DFT results

r2SCAN meta-GGA run on In-Ga-Zn oxide (amorphous, 1:1:2 metal atomic ratio), O atom (bonded to 2 In, 1 Ga and 1 Zn; 2.86 Å from the defect) at an O vacancy (charge 0; the missing O was bonded to 1 Ga and 2 Zn; nearest metals Ga at 1.5 Å, Zn at 1.6 Å, Zn at 1.7 Å, Zn at 3.2 Å and Ga at 3.3 Å) (remark: not checked against measurements; a learned potential made the glass; with the core hole its sign may differ) finished: initial-state O 1s binding energy relative to the average for oxygen in the defect-free film = -0.04 eV, initial-state O 1s core-level binding energy shift relative to the same atom in the defect-free structure = -0.04 eV
r2SCAN meta-GGA run on a-InGaO (In:Ga = 3:1), O atom (bonded to 2 In and 1 Ga; 2.88 Å from the defect) at an O vacancy holding one H (charge -1; as H on metal; the missing O was bonded to 3 In and 1 Ga; nearest metals Ga at 1.6 Å, In at 2.3 Å, In at 2.6 Å, In at 3.0 Å and In at 3.6 Å) (remark: not checked against measurements; a learned potential made the glass; it may ionize in a larger cell; metals trap two of the electrons, and in HSE06 such forms are almost never as stable as charge +1; without the cell's charged background, about 0.2 eV higher per unit of positive charge; with the core hole its sign may differ) finished: initial-state O 1s binding energy relative to the average for oxygen in the defect-free film = -0.03 eV, initial-state O 1s core-level binding energy shift relative to the same atom in the defect-free structure = -0.07 eV
r2SCAN meta-GGA run on In-Ga-Zn oxide (amorphous, 4:2:3 metal atomic ratio), O atom (bonded to 2 In and 1 Zn; 3.27 Å from the defect) at interstitial H (charge +1; as a hydroxyl; nearest metals Zn at 2.4 Å, In at 2.4 Å, In at 2.7 Å, In at 2.8 Å and In at 3.0 Å) (remark: not checked against measurements; a learned potential made the glass; without the cell's charged background, about 0.2 eV higher per unit of positive charge; with the core hole its sign may differ) finished: initial-state O 1s binding energy relative to the average for oxygen in the defect-free film = -0.91 eV, initial-state O 1s core-level binding energy shift relative to the same atom in the defect-free structure = 0.29 eV
r2SCAN meta-GGA run on amorphous In-Ga-Zn oxide (In:Ga:Zn = 3:1:2), O atom (bonded to 2 In and 1 Zn; 3.84 Å from the defect) at interstitial H (charge -1; as H on metal; nearest metals Zn at 1.8 Å, In at 1.8 Å, Ga at 2.3 Å, Zn at 2.6 Å and In at 3.5 Å) (remark: not checked against measurements; a learned potential made the glass; usually not the lowest form at this charge; without the cell's charged background, about 0.2 eV higher per unit of positive charge; with the core hole its sign may differ) finished: initial-state O 1s binding energy relative to the average for oxygen in the defect-free film = -0.82 eV, initial-state O 1s core-level binding energy shift relative to the same atom in the defect-free structure = 0.11 eV
r2SCAN meta-GGA run on In-Ga-Zn oxide (amorphous, 1:4:1 metal atomic ratio), O atom (bonded to 1 In and 2 Ga; 1.86 Å from the defect) at an O vacancy holding two H (charge +2; as one H on metal and a hydroxyl; the missing O was bonded to 1 In and 2 Ga; nearest metals Ga at 1.6 Å, Ga at 2.0 Å, In at 2.6 Å, Ga at 3.2 Å and Ga at 3.3 Å) (remark: not checked against measurements; a learned potential made the glass; without the cell's charged background, about 0.2 eV higher per unit of positive charge; with the core hole its sign may differ) finished: initial-state O 1s binding energy relative to the average for oxygen in the defect-free film = -0.49 eV, initial-state O 1s core-level binding energy shift relative to the same atom in the defect-free structure = -0.04 eV
r2SCAN meta-GGA run on amorphous In-Ga-Zn oxide (In:Ga:Zn = 2:1:2), O atom (bonded to 2 In, 1 Ga and 1 Zn; 3.49 Å from the defect) at an O vacancy holding two H (charge +2; as one H on metal and a hydroxyl; the missing O was bonded to 3 In and 1 Ga; nearest metals Ga at 1.8 Å, In at 2.3 Å, In at 2.5 Å, In at 2.5 Å and Ga at 3.6 Å) (remark: not checked against measurements; a learned potential made the glass; without the cell's charged background, about 0.2 eV higher per unit of positive charge; with the core hole its sign may differ) finished: initial-state O 1s binding energy relative to the average for oxygen in the defect-free film = 0.24 eV, initial-state O 1s core-level binding energy shift relative to the same atom in the defect-free structure = 0.11 eV
r2SCAN meta-GGA run on amorphous InGaZnO4 of low density (4.75 g/cm³), O atom (bonded to 3 In and 1 Ga; 3.02 Å from the defect) at interstitial H (charge +1; as a hydroxyl; nearest metals Zn at 2.5 Å, Ga at 2.6 Å, Zn at 2.6 Å, In at 2.6 Å and In at 2.8 Å) (remark: not checked against measurements; a learned potential made the glass; without the cell's charged background, about 0.2 eV higher per unit of positive charge; with the core hole its sign may differ) finished: initial-state O 1s binding energy relative to the average for oxygen in the defect-free film = 0.62 eV, initial-state O 1s core-level binding energy shift relative to the same atom in the defect-free structure = 0.30 eV
r2SCAN meta-GGA run on In-Ga-Zn oxide (amorphous, 1:3:6 metal atomic ratio), O atom (bonded to 1 In, 1 Ga and 2 Zn; 3.08 Å from the defect) at interstitial H (charge -1; as a hydroxyl; nearest metals Zn at 2.4 Å, Zn at 2.7 Å, In at 2.7 Å, In at 2.7 Å and In at 2.8 Å) (remark: not checked against measurements; a learned potential made the glass; metals trap two of the electrons, and in HSE06 such forms are almost never as stable as charge +1; includes a lasting rearrangement of the glass; without the cell's charged background, about 0.2 eV higher per unit of positive charge; with the core hole its sign may differ) finished: initial-state O 1s binding energy relative to the average for oxygen in the defect-free film = -0.58 eV, initial-state O 1s core-level binding energy shift relative to the same atom in the defect-free structure = -0.21 eV
r2SCAN meta-GGA run on amorphous In-Ga-Zn oxide (In:Ga:Zn = 1:3:2), O atom (bonded to 1 In, 2 Ga and 1 Zn; to 2 In and 1 Ga without the defect; 2.12 Å from the defect) at an O vacancy holding one H (charge -1; as H on metal; the missing O was bonded to 2 Ga and 1 Zn; nearest metals Zn at 1.9 Å, Ga at 2.0 Å, Ga at 2.7 Å, Ga at 3.2 Å and In at 3.4 Å) (remark: not checked against measurements; a learned potential made the glass; metals trap two of the electrons, and in HSE06 such forms are almost never as stable as charge +1; without the cell's charged background, about 0.2 eV higher per unit of positive charge; with the core hole its sign may differ) finished: initial-state O 1s binding energy relative to the average for oxygen in the defect-free film = 0.16 eV, initial-state O 1s core-level binding energy shift relative to the same atom in the defect-free structure = -0.03 eV
r2SCAN meta-GGA run on In-Ga-Zn oxide (amorphous, 1:1:4 metal atomic ratio), O atom (bonded to 1 In, 1 Ga and 1 Zn; 3.27 Å from the defect) at interstitial H (charge +1; as a hydroxyl; nearest metals Zn at 2.3 Å, Ga at 2.4 Å, Ga at 2.7 Å, Zn at 2.8 Å and Zn at 3.2 Å) (remark: not checked against measurements; a learned potential made the glass; includes a lasting rearrangement of the glass; without the cell's charged background, about 0.2 eV higher per unit of positive charge; with the core hole its sign may differ) finished: initial-state O 1s binding energy relative to the average for oxygen in the defect-free film = 0.09 eV, initial-state O 1s core-level binding energy shift relative to the same atom in the defect-free structure = 0.12 eV
r2SCAN meta-GGA run on amorphous Ga-Zn oxide (Ga:Zn = 2:1), O atom (bonded to 2 Ga and 1 Zn; 3.43 Å from the defect) at an O vacancy holding one H (charge -1; as H on metal; the missing O was bonded to 3 Ga; nearest metals Ga at 1.9 Å, Ga at 1.9 Å, Ga at 2.3 Å, Zn at 3.2 Å and Ga at 3.3 Å) (remark: not checked against measurements; a learned potential made the glass; metals trap two of the electrons, and in HSE06 such forms are almost never as stable as charge +1; without the cell's charged background, about 0.2 eV higher per unit of positive charge; with the core hole its sign may differ) finished: initial-state O 1s binding energy relative to the average for oxygen in the defect-free film = -0.03 eV, initial-state O 1s core-level binding energy shift relative to the same atom in the defect-free structure = -0.08 eV
r2SCAN meta-GGA run on a-GaZnO (Ga:Zn = 1:5), O atom (bonded to 4 Zn; 3.16 Å from the defect) at an O vacancy holding two H (charge 0; as two H on metals; the missing O was bonded to 4 Zn; nearest metals Zn at 1.7 Å, Zn at 1.8 Å, Zn at 2.8 Å, Zn at 2.9 Å and Zn at 3.7 Å) (remark: not checked against measurements; a learned potential made the glass; with the core hole its sign may differ) finished: initial-state O 1s binding energy relative to the average for oxygen in the defect-free film = -0.38 eV, initial-state O 1s core-level binding energy shift relative to the same atom in the defect-free structure = -0.02 eV
r2SCAN meta-GGA run on a-GaZnO (Ga:Zn = 1:1), O atom (bonded to 1 Ga and 3 Zn; 2.68 Å from the defect) at an O vacancy holding one H (charge -1; as H on metal; the missing O was bonded to 3 Ga; nearest metals Ga at 1.8 Å, Ga at 1.9 Å, Ga at 2.3 Å, Zn at 3.1 Å and Zn at 3.2 Å) (remark: not checked against measurements; a learned potential made the glass; metals trap two of the electrons, and in HSE06 such forms are almost never as stable as charge +1; without the cell's charged background, about 0.2 eV higher per unit of positive charge; with the core hole its sign may differ) finished: initial-state O 1s binding energy relative to the average for oxygen in the defect-free film = -0.23 eV, initial-state O 1s core-level binding energy shift relative to the same atom in the defect-free structure = -0.13 eV
r2SCAN meta-GGA run on a-InZnO (In:Zn = 1:3), O atom (bonded to 1 In and 3 Zn; 2.72 Å from the defect) at an O vacancy (charge +2; the missing O was bonded to 1 In and 3 Zn; nearest metals Zn at 2.1 Å, In at 2.2 Å, Zn at 2.3 Å, Zn at 2.4 Å and In at 3.4 Å) (remark: not checked against measurements; a learned potential made the glass; includes a lasting rearrangement of the glass; without the cell's charged background, about 0.2 eV higher per unit of positive charge; with the core hole its sign may differ) finished: initial-state O 1s binding energy relative to the average for oxygen in the defect-free film = 0.36 eV, initial-state O 1s core-level binding energy shift relative to the same atom in the defect-free structure = 0.44 eV
r2SCAN meta-GGA run on a-InGaO (In:Ga = 2:1), O atom (bonded to 3 In; to 3 In and 1 Ga without the defect; 2.51 Å from the defect) at an O vacancy holding two H (charge 0; as two H on metals; the missing O was bonded to 4 In; nearest metals In at 2.1 Å, In at 2.2 Å, In at 2.6 Å, In at 2.6 Å and In at 3.5 Å) (remark: not checked against measurements; a learned potential made the glass; with the core hole its sign may differ) finished: initial-state O 1s binding energy relative to the average for oxygen in the defect-free film = 0.17 eV, initial-state O 1s core-level binding energy shift relative to the same atom in the defect-free structure = 0.36 eV
r2SCAN meta-GGA run on a-InGaO (In:Ga = 1:2), O atom (bonded to 3 Ga; 2.55 Å from the defect) at an O vacancy holding two H (charge 0; as two H on metals; the missing O was bonded to 1 In and 2 Ga; nearest metals Ga at 1.9 Å, In at 2.4 Å, In at 3.1 Å, Ga at 3.3 Å and Ga at 3.4 Å) (remark: not checked against measurements; a learned potential made the glass; includes a lasting rearrangement of the glass; with the core hole its sign may differ) finished: initial-state O 1s binding energy relative to the average for oxygen in the defect-free film = 0.49 eV, initial-state O 1s core-level binding energy shift relative to the same atom in the defect-free structure = -0.14 eV